First-principles data

LDA gives a neutral F monovacancy (site 4 of 4) in Ge2OF4 (space group No. 9) (28-atom cell, from the pure elements) (remark: doubtful: it includes the strain energy of another functional's geometry) a ΔE_f of 4.28 eV.
PBEsol predicts that Cd3SnTe4 (space group No. 221) has a density of states within about 0.4 eV of the Fermi energy of 0.229 states/eV per atom, a G_Hill of 25.70 GPa, a Hill Young's modulus E_H of 66.77 GPa, a mixing energy relative to SnTe and CdTe in the Fm-3m structure of -15.87 meV per atom, a Voigt-Reuss-Hill Poisson ratio ν_VRH of 0.299 and an aggregate compressional wave velocity V_P of 3.528 km s⁻¹.
r²SCAN+D3(BJ) gives Al on the Si site in cubic BaSi2 (1 in 32) a substitution energy of 0.38 eV.
LDA gives the (110) surface of Ti4FeZn (space group P4/mmm) (10.4 Å film) a workfunction of 4.33 eV.
PBEsol gives Ca2WO5 (space group No. 5) a G_Hill of 30.95 GPa, a Hill Young's modulus E_H of 83.21 GPa, a Voigt-Reuss-Hill Poisson ratio ν_VRH of 0.344, an aggregate compressional wave velocity V_P of 5.210 km s⁻¹, a transverse sound velocity v_t of the polycrystalline aggregate of 2.539 km s⁻¹ and a Debye temperature from elastic wave velocities of 345.3 K.
PBEsol gives AgIn5Se8 (space group P-42m) a B_0 of 31 GPa.
PBEsol+SOC gives the Ti6Ga2C (111) surface (space group No. 225) (4.7 Å film) a calculated E_g of 0.00 eV.
LDA gives VMo4 (space group No. 12) (remark: doubtful: it includes the strain energy of another functional's geometry) an enthalpy of formation of -0.06 eV per atom.
DD-PBE0 predicts that Br4ICl3 (space group No. 44) has a calculated E_g of 2.47 eV.
PBEsol gives Al on the Pt site (site 3 of 3) in CoPt3Ni4 (space group No. 8) (1 in 12) an a of 15.14 Å, a lattice parameter b of 3.690 Å, a cell length c of 3.597 Å, a mean dopant–neighbour distance over the 12 closest atoms of 2.561 Å and a per-atom volume change ΔV/V_0 of -0.681 %.
r2SCAN predicts that Cr on the Pt site in Sn3PtS7Te (space group No. 160) (1 in 4) has an a of 7.588 Å, a cell length c of 17.52 Å, a mean dopant–neighbour distance over the 6 closest atoms of 2.460 Å and a per-atom volume change ΔV/V_0 of -0.719 %.
r2SCAN gives the AgAl5 (10-10) surface (space group No. 164) (9.9 Å film) a γ_surf of 0.98 J/m².
r2SCAN gives a neutral As monovacancy (site 1 of 2) in Y4As3Te (space group No. 194) (48-atom cell) a density of states within about 0.4 eV of the Fermi energy of 0.299 states/eV per atom.
r2SCAN gives a neutral Ga monovacancy (site 2 of 7) in Ga7P4AsSb2 (space group No. 8) (28-atom cell) a mean radial displacement of the defect's first coordination shell (positive outward) of -0.071 Å and a displacement d_max of the most displaced host atom of 0.117 Å.
PBEsol predicts that a neutral Sn antisite on the Ir site (site 1 of 3) in ordered LaIr2Sn1.5Ge0.5 (space group No. 115) (30-atom cell) has a density of states within about 0.4 eV of the Fermi energy of 0.583 states/eV per atom.
HSE06 predicts that the Ba2TaS2Se2 (001) surface (space group No. 139) (16.1 Å film) has a density of states within about 0.2 eV of the Fermi energy of 0.442 states/eV per atom.
r2SCAN gives a neutral Cl monovacancy (4-fold site) in Cs2AgCl7 (space group No. 12) (30-atom cell, from the pure elements) a ΔE_f of 1.13 eV.
optB88-vdW gives orthorhombic Cu2GeSe3 (space group No. 44) a density of states within about 0.4 eV of the Fermi energy of 0.206 states/eV per atom.
evGW0@r²SCAN gives Bi on the Sn site in Na2CoSnO4 (space group No. 10) (1 in 4) (remark: doubtful) a calculated largest energy gap near the Fermi level of 1.122 eV.
r²SCAN+SOC predicts that Ba2HgSb2 (space group No. 36) (remark: doubtful: it includes the strain energy of another functional's geometry) has an enthalpy of formation of -1.04 eV per atom.
r²SCAN+D3(BJ) gives In on the W site in TaWS2Se2 (space group No. 156) (1 in 4) an a of 3.388 Å, a cell length c of 12.56 Å, a mean dopant–neighbour distance over the 6 closest atoms of 2.635 Å and a per-atom volume change ΔV/V_0 of 4.097 %.
PET-OMat-S (machine-learned potential) predicts that MgLaAg2 (space group P63/mmc) has a B_0 of 54 GPa.
PET-OMat-S (machine-learned potential) predicts that Ce3YRh4P4 (space group No. 5) has an enthalpy of formation of -1.28 eV per atom.
OFR2 predicts that a neutral W vacancy in WTiMo2Te8 (space group P-6m2) (48-atom cell) has a density of states within about 0.4 eV of the Fermi energy of 0.390 states/eV per atom.